AgAuS4 (P2/c, no. 13) by r²SCAN → r.m.s. amplitude of vibration of silver parallel to the a axis at 298 K 0.144 angstrom, rms vibrational amplitude of Ag in the b direction at 298 K 0.174 angstrom, r.m.s. amplitude of thermal vibration of Ag along the c-axis at T = 298 K 0.159 angstrom, r.m.s. amplitude of vibration of gold parallel to the a axis at 298 K 0.092 angstrom, rms vibrational amplitude of Au in the b direction at 298 K 0.114 angstrom, r.m.s. amplitude of thermal vibration of Au along the c-axis at T = 298 K 0.088 angstrom
Mn(N2H4)(SO4) (Pccn, no. 56) by r²SCAN → r.m.s. amplitude of vibration of manganese parallel to the a axis at 298 K 0.109 angstrom, rms vibrational amplitude of Mn in the b direction at 298 K 0.099 angstrom, r.m.s. amplitude of thermal vibration of Mn along the c-axis at T = 298 K 0.111 angstrom, r.m.s. amplitude of vibration of nitrogen parallel to the a axis at 298 K 0.120 angstrom, rms vibrational amplitude of N in the b direction at 298 K 0.114 angstrom, r.m.s. amplitude of thermal vibration of N along the c-axis at T = 298 K 0.135 angstrom
LuV2O6 (P-1) by r2SCAN+U → r.m.s. amplitude of vibration of oxygen parallel to the a axis at 298 K 0.084 angstrom, rms vibrational amplitude of O in the b direction at 298 K 0.085 angstrom, r.m.s. amplitude of thermal vibration of O along the c-axis at T = 298 K 0.083 angstrom
Sr2GeO4 (I4/mmm, no. 139) by r²SCAN → r.m.s. amplitude of thermal vibration of Sr along the c-axis at T = 298 K 0.064 angstrom, root-mean-square displacement of strontium perpendicular to the c axis at 298 K 0.074 angstrom, r.m.s. amplitude of thermal vibration of Ge along the c-axis at T = 298 K 0.056 angstrom, root-mean-square displacement of germanium perpendicular to the c axis at 298 K 0.054 angstrom, r.m.s. amplitude of thermal vibration of O along the c-axis at T = 298 K 0.077 angstrom, root-mean-square displacement of oxygen perpendicular to the c axis at 298 K 0.079 angstrom
KAsOF4 (P21/c) by r²SCAN → r.m.s. amplitude of vibration of potassium parallel to the a axis at 298 K 0.168 angstrom, rms vibrational amplitude of K in the b direction at 298 K 0.159 angstrom, r.m.s. amplitude of thermal vibration of K along the c-axis at T = 298 K 0.140 angstrom, r.m.s. amplitude of vibration of arsenic parallel to the a axis at 298 K 0.139 angstrom, rms vibrational amplitude of As in the b direction at 298 K 0.123 angstrom, r.m.s. amplitude of thermal vibration of As along the c-axis at T = 298 K 0.112 angstrom
BaMoF6 (P-1, no. 2) by r2SCAN+U → r.m.s. amplitude of vibration of barium parallel to the a axis at 298 K 0.097 angstrom, rms vibrational amplitude of Ba in the b direction at 298 K 0.104 angstrom, r.m.s. amplitude of thermal vibration of Ba along the c-axis at T = 298 K 0.104 angstrom, r.m.s. amplitude of vibration of molybdenum parallel to the a axis at 298 K 0.087 angstrom, rms vibrational amplitude of Mo in the b direction at 298 K 0.090 angstrom, r.m.s. amplitude of thermal vibration of Mo along the c-axis at T = 298 K 0.091 angstrom
CuSiAsS (R3m, no. 160) by r²SCAN → r.m.s. amplitude of thermal vibration of S along the c-axis at T = 298 K 0.083 angstrom, root-mean-square displacement of sulfur perpendicular to the c axis at 298 K 0.094 angstrom
Sr3LaMn2W2O12 (P1) by r2SCAN+U → r.m.s. amplitude of vibration of manganese parallel to the a axis at 298 K 0.077 angstrom, rms vibrational amplitude of Mn in the b direction at 298 K 0.075 angstrom, r.m.s. amplitude of thermal vibration of Mn along the c-axis at T = 298 K 0.074 angstrom, r.m.s. amplitude of vibration of tungsten parallel to the a axis at 298 K 0.060 angstrom, rms vibrational amplitude of W in the b direction at 298 K 0.061 angstrom, r.m.s. amplitude of thermal vibration of W along the c-axis at T = 298 K 0.060 angstrom
BaAlF5 (P212121, no. 19) by r²SCAN → r.m.s. amplitude of vibration of barium parallel to the a axis at 298 K 0.097 angstrom, rms vibrational amplitude of Ba in the b direction at 298 K 0.092 angstrom, r.m.s. amplitude of thermal vibration of Ba along the c-axis at T = 298 K 0.087 angstrom, r.m.s. amplitude of vibration of aluminum parallel to the a axis at 298 K 0.087 angstrom, rms vibrational amplitude of Al in the b direction at 298 K 0.084 angstrom, r.m.s. amplitude of thermal vibration of Al along the c-axis at T = 298 K 0.077 angstrom
Cd2(SO4)(OH)2 (C2/c) by r²SCAN → r.m.s. amplitude of vibration of cadmium parallel to the a axis at 298 K 0.114 angstrom, rms vibrational amplitude of Cd in the b direction at 298 K 0.097 angstrom, r.m.s. amplitude of thermal vibration of Cd along the c-axis at T = 298 K 0.097 angstrom, r.m.s. amplitude of vibration of hydrogen parallel to the a axis at 298 K 0.153 angstrom, rms vibrational amplitude of H in the b direction at 298 K 0.180 angstrom, r.m.s. amplitude of thermal vibration of H along the c-axis at T = 298 K 0.195 angstrom
SrMg2BiSb (P3m1) by r2SCAN+rVV10 → r.m.s. amplitude of thermal vibration of Sb along the c-axis at T = 298 K 0.098 angstrom, root-mean-square displacement of antimony perpendicular to the c axis at 298 K 0.098 angstrom
Na2Cu2TeO6 (C2/m, no. 12) by r²SCAN → r.m.s. amplitude of vibration of sodium parallel to the a axis at 298 K 0.104 angstrom, rms vibrational amplitude of Na in the b direction at 298 K 0.117 angstrom, r.m.s. amplitude of thermal vibration of Na along the c-axis at T = 298 K 0.094 angstrom, r.m.s. amplitude of vibration of copper parallel to the a axis at 298 K 0.092 angstrom, rms vibrational amplitude of Cu in the b direction at 298 K 0.061 angstrom, r.m.s. amplitude of thermal vibration of Cu along the c-axis at T = 298 K 0.107 angstrom
BiMn2O5 (Pbam) by r2SCAN+U → r.m.s. amplitude of vibration of oxygen parallel to the a axis at 298 K 0.088 angstrom, rms vibrational amplitude of O in the b direction at 298 K 0.075 angstrom, r.m.s. amplitude of thermal vibration of O along the c-axis at T = 298 K 0.071 angstrom
AgMnO2 (C2/m, no. 12) by r2SCAN+U → r.m.s. amplitude of vibration of oxygen parallel to the a axis at 298 K 0.095 angstrom, rms vibrational amplitude of O in the b direction at 298 K 0.076 angstrom, r.m.s. amplitude of thermal vibration of O along the c-axis at T = 298 K 0.089 angstrom
CuSO4·H2O (P-1) by r²SCAN → r.m.s. amplitude of vibration of sulfur parallel to the a axis at 298 K 0.079 angstrom, rms vibrational amplitude of S in the b direction at 298 K 0.084 angstrom, r.m.s. amplitude of thermal vibration of S along the c-axis at T = 298 K 0.089 angstrom, r.m.s. amplitude of vibration of oxygen parallel to the a axis at 298 K 0.105 angstrom, rms vibrational amplitude of O in the b direction at 298 K 0.110 angstrom, r.m.s. amplitude of thermal vibration of O along the c-axis at T = 298 K 0.115 angstrom
KNaCdO2 (C2/c, no. 15) by r²SCAN → r.m.s. amplitude of vibration of cadmium parallel to the a axis at 298 K 0.111 angstrom, rms vibrational amplitude of Cd in the b direction at 298 K 0.130 angstrom, r.m.s. amplitude of thermal vibration of Cd along the c-axis at T = 298 K 0.134 angstrom, r.m.s. amplitude of vibration of oxygen parallel to the a axis at 298 K 0.126 angstrom, rms vibrational amplitude of O in the b direction at 298 K 0.150 angstrom, r.m.s. amplitude of thermal vibration of O along the c-axis at T = 298 K 0.128 angstrom
BiFe(BO3)2 (R-3, no. 148) by r2SCAN+U → r.m.s. amplitude of thermal vibration of Bi along the c-axis at T = 298 K 0.080 angstrom, root-mean-square displacement of bismuth perpendicular to the c axis at 298 K 0.077 angstrom, r.m.s. amplitude of thermal vibration of Fe along the c-axis at T = 298 K 0.073 angstrom, root-mean-square displacement of iron perpendicular to the c axis at 298 K 0.065 angstrom, r.m.s. amplitude of thermal vibration of B along the c-axis at T = 298 K 0.083 angstrom, root-mean-square displacement of boron perpendicular to the c axis at 298 K 0.069 angstrom
Ag2SiTe3 (Cmc21, no. 36) by r2SCAN+rVV10 → r.m.s. amplitude of vibration of tellurium parallel to the a axis at 298 K 0.145 angstrom, rms vibrational amplitude of Te in the b direction at 298 K 0.145 angstrom, r.m.s. amplitude of thermal vibration of Te along the c-axis at T = 298 K 0.142 angstrom
Sr2ZnO3 (C2/c, no. 15) by r²SCAN → r.m.s. amplitude of vibration of strontium parallel to the a axis at 298 K 0.102 angstrom, rms vibrational amplitude of Sr in the b direction at 298 K 0.076 angstrom, r.m.s. amplitude of thermal vibration of Sr along the c-axis at T = 298 K 0.080 angstrom, r.m.s. amplitude of vibration of zinc parallel to the a axis at 298 K 0.085 angstrom, rms vibrational amplitude of Zn in the b direction at 298 K 0.073 angstrom, r.m.s. amplitude of thermal vibration of Zn along the c-axis at T = 298 K 0.076 angstrom
Y2ZnRhO6 (P21/c, no. 14) by r²SCAN → r.m.s. amplitude of vibration of rhodium parallel to the a axis at 298 K 0.055 angstrom, rms vibrational amplitude of Rh in the b direction at 298 K 0.054 angstrom, r.m.s. amplitude of thermal vibration of Rh along the c-axis at T = 298 K 0.057 angstrom, r.m.s. amplitude of vibration of oxygen parallel to the a axis at 298 K 0.079 angstrom, rms vibrational amplitude of O in the b direction at 298 K 0.076 angstrom, r.m.s. amplitude of thermal vibration of O along the c-axis at T = 298 K 0.082 angstrom
SrGa2Se4 (Cccm, no. 66) by r2SCAN+rVV10 → r.m.s. amplitude of vibration of selenium parallel to the a axis at 298 K 0.101 angstrom, rms vibrational amplitude of Se in the b direction at 298 K 0.109 angstrom, r.m.s. amplitude of thermal vibration of Se along the c-axis at T = 298 K 0.107 angstrom
2H-WSe2 by r2SCAN+rVV10 → r.m.s. amplitude of thermal vibration of W along the c-axis at T = 298 K 0.064 angstrom, root-mean-square displacement of tungsten perpendicular to the c axis at 298 K 0.066 angstrom, r.m.s. amplitude of thermal vibration of Se along the c-axis at T = 298 K 0.069 angstrom, root-mean-square displacement of selenium perpendicular to the c axis at 298 K 0.074 angstrom
VSe4 (C2/c, no. 15) by r2SCAN+rVV10 → r.m.s. amplitude of vibration of vanadium parallel to the a axis at 298 K 0.110 angstrom, rms vibrational amplitude of V in the b direction at 298 K 0.117 angstrom, r.m.s. amplitude of thermal vibration of V along the c-axis at T = 298 K 0.116 angstrom, r.m.s. amplitude of vibration of selenium parallel to the a axis at 298 K 0.129 angstrom, rms vibrational amplitude of Se in the b direction at 298 K 0.139 angstrom, r.m.s. amplitude of thermal vibration of Se along the c-axis at T = 298 K 0.139 angstrom
Pt5AgSi (P4/mmm, no. 123) by r²SCAN → r.m.s. amplitude of thermal vibration of Pt along the c-axis at T = 298 K 0.077 angstrom, root-mean-square displacement of platinum perpendicular to the c axis at 298 K 0.077 angstrom, r.m.s. amplitude of thermal vibration of Ag along the c-axis at T = 298 K 0.074 angstrom, root-mean-square displacement of silver perpendicular to the c axis at 298 K 0.078 angstrom, r.m.s. amplitude of thermal vibration of Si along the c-axis at T = 298 K 0.077 angstrom, root-mean-square displacement of silicon perpendicular to the c axis at 298 K 0.077 angstrom